Simulation summary

r2SCAN + spin-orbit coupling run on K2AuP (Cmcm), holes (remark: The undoped crystal's own electrons and holes change the coefficient by 10 μV/K or more up to 10¹⁹ per cm³ at 900 K, and the second set's often at heavier doping and lower temperature too. Those values hang on the gap, and on giving electrons and holes the same relaxation time. r2SCAN usually makes a gap too narrow. HSE06 gives these bands a gap of 1.41 eV) finished: Seebeck coefficient at 600 K (doping 1e+18 per cm³) = 743 μV/K, Seebeck coefficient at 600 K (doping 1e+19 per cm³) = 545 μV/K, Seebeck coefficient at 600 K (doping 1e+20 per cm³) = 348 μV/K, Seebeck coefficient at 600 K (doping 1e+21 per cm³) = 160 μV/K
HSE06 + spin-orbit coupling run on Pd3Ga7 (Im-3m, cubic), holes finished: Seebeck coefficient at 600 K (doping 1e+18 per cm³) = 2 μV/K, Seebeck coefficient at 600 K (doping 1e+19 per cm³) = 2 μV/K, Seebeck coefficient at 600 K (doping 1e+20 per cm³) = 2 μV/K, Seebeck coefficient at 600 K (doping 1e+21 per cm³) = 1 μV/K
HSE06 + spin-orbit coupling run on Dion–Jacobson layered perovskite CsSr2Nb3O10, holes finished: Seebeck coefficient at 600 K (doping 1e+18 per cm³) = 803 μV/K, Seebeck coefficient at 600 K (doping 1e+19 per cm³) = 605 μV/K, Seebeck coefficient at 600 K (doping 1e+20 per cm³) = 406 μV/K, Seebeck coefficient at 600 K (doping 1e+21 per cm³) = 206 μV/K
HSE06 + spin-orbit coupling run on Y3InO6 (R-3, rhombohedral), electrons finished: Seebeck coefficient at 600 K (doping 1e+18 per cm³) = -483 μV/K, Seebeck coefficient at 600 K (doping 1e+19 per cm³) = -288 μV/K, Seebeck coefficient at 600 K (doping 1e+20 per cm³) = -116 μV/K
HSE06 + spin-orbit coupling run on BaMg2Si2O7 (C2/c, monoclinic), holes (remark: The holes are so heavy that they may hop rather than move in bands, which the calculation assumes) finished: Seebeck coefficient at 600 K (doping 1e+18 per cm³) = 794 μV/K, Seebeck coefficient at 600 K (doping 1e+19 per cm³) = 596 μV/K, Seebeck coefficient at 600 K (doping 1e+20 per cm³) = 398 μV/K, Seebeck coefficient at 600 K (doping 1e+21 per cm³) = 203 μV/K
r2SCAN + spin-orbit coupling run on MgZn2TeO6 (C2/c, monoclinic), holes finished: Seebeck coefficient at 600 K (doping 1e+18 per cm³) = 831 μV/K, Seebeck coefficient at 600 K (doping 1e+19 per cm³) = 632 μV/K, Seebeck coefficient at 600 K (doping 1e+20 per cm³) = 434 μV/K, Seebeck coefficient at 600 K (doping 1e+21 per cm³) = 236 μV/K
r2SCAN + spin-orbit coupling run on Mg4ZnO5 (C2/m), holes finished: Seebeck coefficient at 600 K (doping 1e+18 per cm³) = 801 μV/K, Seebeck coefficient at 600 K (doping 1e+19 per cm³) = 603 μV/K, Seebeck coefficient at 600 K (doping 1e+20 per cm³) = 406 μV/K, Seebeck coefficient at 600 K (doping 1e+21 per cm³) = 216 μV/K
r2SCAN + spin-orbit coupling run on Ca5Ge2N6 (C2/c, monoclinic), holes finished: Seebeck coefficient at 600 K (doping 1e+18 per cm³) = 698 μV/K, Seebeck coefficient at 600 K (doping 1e+19 per cm³) = 500 μV/K, Seebeck coefficient at 600 K (doping 1e+20 per cm³) = 303 μV/K, Seebeck coefficient at 600 K (doping 1e+21 per cm³) = 120 μV/K
r2SCAN + spin-orbit coupling run on AgInHfS4 (Imma, orthorhombic), electrons (remark: The undoped crystal's own electrons and holes change the coefficient by 10 μV/K or more up to 10¹⁸ per cm³ at 900 K, and the second set's often at heavier doping and lower temperature too. Those values hang on the gap, and on giving electrons and holes the same relaxation time. r2SCAN usually makes a gap too narrow. HSE06 gives these bands a gap of 1.55 eV) finished: Seebeck coefficient at 600 K (doping 1e+18 per cm³) = -470 μV/K, Seebeck coefficient at 600 K (doping 1e+19 per cm³) = -277 μV/K, Seebeck coefficient at 600 K (doping 1e+20 per cm³) = -120 μV/K, Seebeck coefficient at 600 K (doping 1e+21 per cm³) = -75 μV/K
HSE06 + spin-orbit coupling run on LaAsS (Pnma, orthorhombic), holes finished: Seebeck coefficient at 600 K (doping 1e+18 per cm³) = -12 μV/K, Seebeck coefficient at 600 K (doping 1e+19 per cm³) = 91 μV/K, Seebeck coefficient at 600 K (doping 1e+20 per cm³) = 62 μV/K
r2SCAN + spin-orbit coupling run on LuCuO2 (P6_3/mmc, hexagonal), electrons finished: Seebeck coefficient at 600 K (doping 1e+18 per cm³) = -551 μV/K, Seebeck coefficient at 600 K (doping 1e+19 per cm³) = -355 μV/K, Seebeck coefficient at 600 K (doping 1e+20 per cm³) = -180 μV/K, Seebeck coefficient at 600 K (doping 1e+21 per cm³) = -100 μV/K
HSE06 + spin-orbit coupling run on BaCdPF (P4/nmm, tetragonal), electrons finished: Seebeck coefficient at 600 K (doping 1e+18 per cm³) = -463 μV/K, Seebeck coefficient at 600 K (doping 1e+19 per cm³) = -269 μV/K, Seebeck coefficient at 600 K (doping 1e+20 per cm³) = -106 μV/K
HSE06 + spin-orbit coupling run on CaZn7O8 (P3m1), holes finished: Seebeck coefficient at 600 K (doping 1e+18 per cm³) = 777 μV/K, Seebeck coefficient at 600 K (doping 1e+19 per cm³) = 579 μV/K, Seebeck coefficient at 600 K (doping 1e+20 per cm³) = 382 μV/K, Seebeck coefficient at 600 K (doping 1e+21 per cm³) = 192 μV/K
HSE06 + spin-orbit coupling run on Mg3Nb2O8 (Cmce, orthorhombic), electrons finished: Seebeck coefficient at 600 K (doping 1e+18 per cm³) = -755 μV/K, Seebeck coefficient at 600 K (doping 1e+19 per cm³) = -557 μV/K, Seebeck coefficient at 600 K (doping 1e+20 per cm³) = -360 μV/K, Seebeck coefficient at 600 K (doping 1e+21 per cm³) = -172 μV/K
HSE06 + spin-orbit coupling run on BaGaGeH (P3m1, trigonal), electrons finished: Seebeck coefficient at 600 K (doping 1e+18 per cm³) = -547 μV/K, Seebeck coefficient at 600 K (doping 1e+19 per cm³) = -357 μV/K, Seebeck coefficient at 600 K (doping 1e+20 per cm³) = -190 μV/K, Seebeck coefficient at 600 K (doping 1e+21 per cm³) = -58 μV/K
HSE06 + spin-orbit coupling run on CaS2O3·6H2O (P-1, triclinic), holes (remark: The holes are so heavy that they may hop rather than move in bands, which the calculation assumes) finished: Seebeck coefficient at 600 K (doping 1e+18 per cm³) = 813 μV/K, Seebeck coefficient at 600 K (doping 1e+19 per cm³) = 615 μV/K, Seebeck coefficient at 600 K (doping 1e+20 per cm³) = 416 μV/K, Seebeck coefficient at 600 K (doping 1e+21 per cm³) = 213 μV/K
r2SCAN + spin-orbit coupling run on olivine-type MgAl2S4, electrons finished: Seebeck coefficient at 600 K (doping 1e+18 per cm³) = -598 μV/K, Seebeck coefficient at 600 K (doping 1e+19 per cm³) = -400 μV/K, Seebeck coefficient at 600 K (doping 1e+20 per cm³) = -208 μV/K, Seebeck coefficient at 600 K (doping 1e+21 per cm³) = -59 μV/K
r2SCAN + spin-orbit coupling run on Ba2SrSnS4 (Imma, orthorhombic), holes finished: Seebeck coefficient at 600 K (doping 1e+18 per cm³) = 722 μV/K, Seebeck coefficient at 600 K (doping 1e+19 per cm³) = 524 μV/K, Seebeck coefficient at 600 K (doping 1e+20 per cm³) = 328 μV/K, Seebeck coefficient at 600 K (doping 1e+21 per cm³) = 142 μV/K
r2SCAN + spin-orbit coupling run on CsIOF4 (Pnma, orthorhombic), electrons (remark: The electrons are so heavy that they may hop rather than move in bands, which the calculation assumes) finished: Seebeck coefficient at 600 K (doping 1e+18 per cm³) = -763 μV/K, Seebeck coefficient at 600 K (doping 1e+19 per cm³) = -565 μV/K, Seebeck coefficient at 600 K (doping 1e+20 per cm³) = -366 μV/K, Seebeck coefficient at 600 K (doping 1e+21 per cm³) = -164 μV/K
HSE06 + spin-orbit coupling run on Zn2OSe (I-42d, tetragonal), electrons finished: Seebeck coefficient at 600 K (doping 1e+18 per cm³) = -348 μV/K, Seebeck coefficient at 600 K (doping 1e+19 per cm³) = -165 μV/K, Seebeck coefficient at 600 K (doping 1e+20 per cm³) = -50 μV/K
HSE06 + spin-orbit coupling run on orthorhombic SrSnO3 (Pnma, orthorhombic), electrons finished: Seebeck coefficient at 600 K (doping 1e+18 per cm³) = -444 μV/K, Seebeck coefficient at 600 K (doping 1e+19 per cm³) = -250 μV/K, Seebeck coefficient at 600 K (doping 1e+20 per cm³) = -91 μV/K
r2SCAN + spin-orbit coupling run on SrCaAl2Si2N6 (P1), electrons finished: Seebeck coefficient at 600 K (doping 1e+18 per cm³) = -687 μV/K, Seebeck coefficient at 600 K (doping 1e+19 per cm³) = -488 μV/K, Seebeck coefficient at 600 K (doping 1e+20 per cm³) = -292 μV/K, Seebeck coefficient at 600 K (doping 1e+21 per cm³) = -118 μV/K
r2SCAN + spin-orbit coupling run on Ca3MoO6 (C2/m), electrons finished: Seebeck coefficient at 600 K (doping 1e+18 per cm³) = -708 μV/K, Seebeck coefficient at 600 K (doping 1e+19 per cm³) = -510 μV/K, Seebeck coefficient at 600 K (doping 1e+20 per cm³) = -317 μV/K, Seebeck coefficient at 600 K (doping 1e+21 per cm³) = -149 μV/K
r2SCAN + spin-orbit coupling run on SrGeV2O8 (C2/c, monoclinic), electrons finished: Seebeck coefficient at 600 K (doping 1e+18 per cm³) = -786 μV/K, Seebeck coefficient at 600 K (doping 1e+19 per cm³) = -588 μV/K, Seebeck coefficient at 600 K (doping 1e+20 per cm³) = -389 μV/K, Seebeck coefficient at 600 K (doping 1e+21 per cm³) = -189 μV/K
r2SCAN + spin-orbit coupling run on ordered ZnTe0.5S0.5 (Cm, monoclinic), holes finished: Seebeck coefficient at 600 K (doping 1e+18 per cm³) = 592 μV/K, Seebeck coefficient at 600 K (doping 1e+19 per cm³) = 396 μV/K, Seebeck coefficient at 600 K (doping 1e+20 per cm³) = 211 μV/K, Seebeck coefficient at 600 K (doping 1e+21 per cm³) = 50 μV/K
r2SCAN + spin-orbit coupling run on rutile SnO2 (P4_2/mnm, tetragonal), holes finished: Seebeck coefficient at 600 K (doping 1e+18 per cm³) = 643 μV/K, Seebeck coefficient at 600 K (doping 1e+19 per cm³) = 446 μV/K, Seebeck coefficient at 600 K (doping 1e+20 per cm³) = 253 μV/K, Seebeck coefficient at 600 K (doping 1e+21 per cm³) = 101 μV/K
r2SCAN + spin-orbit coupling run on BaMgS2 (Pmmn, orthorhombic), electrons finished: Seebeck coefficient at 600 K (doping 1e+18 per cm³) = -500 μV/K, Seebeck coefficient at 600 K (doping 1e+19 per cm³) = -304 μV/K, Seebeck coefficient at 600 K (doping 1e+20 per cm³) = -128 μV/K
HSE06 + spin-orbit coupling run on Cs2Te (Pnma, orthorhombic), electrons finished: Seebeck coefficient at 600 K (doping 1e+18 per cm³) = -425 μV/K, Seebeck coefficient at 600 K (doping 1e+19 per cm³) = -234 μV/K, Seebeck coefficient at 600 K (doping 1e+20 per cm³) = -86 μV/K
r2SCAN + spin-orbit coupling run on ScCoC2 (P4/nmm), holes (remark: The undoped crystal's own electrons and holes change the coefficient by 10 μV/K or more up to 10²⁰ per cm³ at 300 K, up to 10²¹ at 600 K and up to 10²¹ at 900 K, and the second set's often at heavier doping and lower temperature too. Those values, of which some even have their sign reversed, hang on the overlap, and on giving electrons and holes the same relaxation time. r2SCAN can close a real gap) finished: Seebeck coefficient at 600 K (doping 1e+18 per cm³) = -13 μV/K, Seebeck coefficient at 600 K (doping 1e+19 per cm³) = -13 μV/K, Seebeck coefficient at 600 K (doping 1e+20 per cm³) = -12 μV/K, Seebeck coefficient at 600 K (doping 1e+21 per cm³) = -3 μV/K
r2SCAN + spin-orbit coupling run on hexagonal BaTiS3 (P63/mmc), electrons (remark: The undoped crystal's own electrons and holes change the coefficient by 10 μV/K or more up to 10²⁰ per cm³ at 300 K, up to 10²⁰ at 600 K and up to 10²⁰ at 900 K, and the second set's often at heavier doping and lower temperature too. Those values hang on the overlap, and on giving electrons and holes the same relaxation time. r2SCAN can close a real gap. HSE06 gives these bands a gap of 0.17 eV) finished: Seebeck coefficient at 600 K (doping 1e+18 per cm³) = -13 μV/K, Seebeck coefficient at 600 K (doping 1e+19 per cm³) = -20 μV/K, Seebeck coefficient at 600 K (doping 1e+20 per cm³) = -74 μV/K, Seebeck coefficient at 600 K (doping 1e+21 per cm³) = -62 μV/K
HSE06 + spin-orbit coupling run on BiSiSe3 (R-3, rhombohedral), electrons finished: Seebeck coefficient at 600 K (doping 1e+18 per cm³) = -423 μV/K, Seebeck coefficient at 600 K (doping 1e+19 per cm³) = -237 μV/K, Seebeck coefficient at 600 K (doping 1e+20 per cm³) = -109 μV/K, Seebeck coefficient at 600 K (doping 1e+21 per cm³) = -68 μV/K
HSE06 + spin-orbit coupling run on Ag2GaAlO4 (I-4), holes finished: Seebeck coefficient at 600 K (doping 1e+18 per cm³) = 830 μV/K, Seebeck coefficient at 600 K (doping 1e+19 per cm³) = 632 μV/K, Seebeck coefficient at 600 K (doping 1e+20 per cm³) = 434 μV/K, Seebeck coefficient at 600 K (doping 1e+21 per cm³) = 236 μV/K